Simulation summary

| formula | space group | system | theory | remark | result |
|---|---|---|---|---|---|
| Si(110), H-capped at every top Si atom, with I in place of 4.8 H per nm² | - | removal of one surface atom as SiI(g), 1.25 nm^2 surface supercell | rev-vdW-DF2//r2SCAN+rVV10 | not checked against measurements; an upper bound | lowest removal energy found among the sites, with any ligands supplied by the surface 4.70 eV |
| o-hafnium oxide | Pca2_1, #29 | vacancy–yttrium defect pair (V_O–Y_Hf), charge 0, spin 1/2, on the O site with 3 Hf at a mean 2.10 Å, about C1 symmetry, nucleus: Y with 7 O at 2.21 to 3.01 Å, part of the defect, 3.79 Å from the atom with the most spin | HSE06 | hardly checked against measurements for such a metal; the electron may be partly the host's own; the isotropic part lacks core polarization | isotropic part of the ⁸⁹Y hyperfine tensor -75.0 MHz; A_dip(⁸⁹Y) (A∥ = A_iso + 2A_dip) -6.38 MHz |
| MgO(100) after 0.7 per nm² O-to-2 F replacements on the bare surface | - | recoil ejection of MgF from the surface, Mg at z_top − 1.41 Å (z_top = highest atom), MgF kicked as one unit along the outward normal with its shared ligands, bonded to the surface via 4 Mg-O, 1 Mg-F and 1 F-Mg, A = 1.41 nm², T = 0 K | HSE06 on r2SCAN geometries | not checked against measurements | frozen-geometry removal energy E_rem of neutral MgF 9.23 eV |
| a free-standing (111) film of 6 cation layers cut from cubic (fluorite, Fm-3m) CeO2 | - | 1×2 cell, bare | r2SCAN on r2SCAN+rVV10 geometries | not checked against measurements | surface energy per unit area (mean of both faces) 0.84 J/m^2; film energy relative to the bulk cubic (fluorite, Fm-3m) phase 223.4 meV per cation; unsigned vacuum potential jump ΔV_vac between opposite faces 0.00 eV |
| Si-H cleavage, SiH2(GeH3)-H cluster for SiGe, water assisted by H3PO4, aqueous | - | reactants plus 3 explicit H2O, etchant conc. 1 M, direct non-adduct route | ωB97M-V/SMD//B3LYP-D4 | this method missed its lab check; the change with temperature is unreliable | ΔG‡(80 °C, largest rise from reactants or any earlier minimum) 148.5 kJ/mol; lg(k/s⁻¹) per bond from Eyring theory at 80 °C and c(etchant) = 1 mol/L -9.1; ΔG‡(160 °C, largest rise from reactants or any earlier minimum) 163.8 kJ/mol; lg(k/s⁻¹) per bond from Eyring theory at 160 °C and c(etchant) = 1 mol/L -6.8 |
| wurtzite-type Zn0.67Mg0.33O containing Zr at 4.17% of cation sites and charge-balancing cation vacancies at 4.17% of cation sites | - | 0 GPa, one Zn28Mg16Zr2O48 quasirandom supercell, spatially uniform +P to −P switching through P6_3/mmc | r2SCAN+rVV10 | not checked against measurements | ferroelectric switching energy barrier 17.8 meV per formula unit; reaction energy of polarization switching, E_final − E_initial, without dopant rearrangement -0.8 meV per formula unit; spontaneous polarization P_s (half the switched charge along c) 65.5 μC/cm2 |
| near-interface V_O–H defect in the a-SiO2/β-Ga2O3(-201) stack | - | β-Ga2O3, d = 1.0 Å from interface 1 | HSE06 | one site in one model; a metastable level; the passivant doesn't stay bonded at the defect; the defect moves or rebonds away from this site; its depth differs with its charge; this method missed its lab check | E(+2/+1) − E_V(β-Ga2O3) 2.08 eV |
| breaking of the Ga-As bond in a cluster model of GaAs, Ga(OH)2(H2O)-AsH2, on reaction with H3PO4 in the aqueous phase | - | explicit solvation by 3 further H2O, 1 mol dm⁻³ etchant, mechanism in which the metal first coordinates the new ligand | r2SCAN-D4/SMD//B3LYP-D4 | this method missed its lab check; includes the metal's uptake of water; the metal may hold too few waters | ΔG(separated reactants → Int2) at 25 °C, with the bond still intact and a new ligand other than water on the metal -13.5 kJ/mol |
| the reaction Ni(dmap)* + H* → Ni* + Hdmap* on Al-terminated Ni2Al3(10-11) | - | Hdmap: 1-dimethylamino-2-propanol, dmap: 1-dimethylamino-2-propoxide | harmonic transition-state theory on optB88-vdW//rev-vdW-DF2 | the same calculation in rev-vdW-DF2 missed its lab check on barriers; the saddle is only one stage's, and another may be higher; DFT didn't follow the whole path | log10 of the site-normalized forward rate constant in s⁻¹ at unit coverages, 200 °C -11.0; log10 of the site-normalized forward rate constant in s⁻¹ at unit coverages, 300 °C -6.7; log10 of the site-normalized forward rate constant in s⁻¹ at unit coverages, 400 °C -3.8; common logarithm of the rate constant of the back reaction in s⁻¹ per site, at 300 °C and unit coverages 12.2 |
| (10-10) α-quartz SiO2 bearing 7.6 vicinal OH groups per nm² | - | etch step (*O)3Si(OH) + HF(g) + HF(g) → (*O)2SiF(OH) + *OH + HF(g) (HF breaking the Si-O back bond, with a second HF as the proton's relay), supercell cross-section 1.31 nm² | RPBE//r2SCAN+rVV10 | not checked against measurements | total adsorption energy of the two co-adsorbed reactants (negative for exothermic adsorption) -0.66 eV; net energy change from isolated reactants to isolated products 2.15 eV; net energy change from separated reactants to separated products at the best site located -0.11 eV; ΔE (separated reactants → adsorbed products) 1.69 eV |
| ligand-exchange pathway from MoH(O)2Cl + BH3 to MoH2(O)2 + BH2Cl in the gas phase | - | - | PBE0-D3(BJ)//ωB97X-D3(BJ) | not checked against measurements | ΔH_r(T = 298 K) 50.0 kJ/mol |
| interstitial O in the subsurface of Si-terminated IrSi(011) | - | b < a < c setting, least strongly bound O of an adlayer of 10.2 nm⁻² (8/cell), others kept on the surface, lowest-energy site at 2.15 to 4.3 Å depth | rev-vdW-DF2 | this method missed its lab check on pure metals; the layer reconstructs the surface, and other reconstructions may be lower | energy difference ΔE with respect to O at the surface adsorption site 3.02 eV |